Calculated properties

According to TASK, O interstitial near the amorphous HfO₂/amorphous InGaZnO₄ interface (interface 2, 0.8 Å into a-HfO₂, bonds to 1 Hf + 1 In + 1 O (q = 0) and to 3 Hf + 1 In (q = -2)) (remark: one site in one model; not converged with the cell's size; the same calculation in HSE06 missed its lab check) has an E(0/-2) − E_V, with E_V of amorphous InGaZnO₄ of 1.25 eV.
At the HSE level, C_O+H near the a-SiO₂/a-InGaZnO₄ interface (model 2) (3.7 angstroms inside the InGaZnO₄ (amorphous) from interface 1) (remark: one site in one model; one charge is only metastable; the glass itself may hold the carrier; includes a wider rearrangement of the stack; an unsure charge correction; this method missed its lab check) shows an E(+3/+2) − E_V, with E_V of amorphous InGaZnO₄ of 3.11 eV.
At the TASK level, O interstitial near the amorphous Al₂O₃/amorphous InGaZnO₄ interface (6.0 Å into amorphous InGaZnO₄ from interface 2, bonded to 2 O at charge +2 and to 1 Ga + 3 In + 1 Zn at charge -2) (remark: one site in one model; a metastable level in HSE06; the glass itself may hold the carrier; the defect moves or rebonds away from this site; not converged with the cell's size; the same calculation in HSE06 missed its lab check) shows an E(+1/0) − E_V, with E_V of amorphous InGaZnO₄ of 0.14 eV.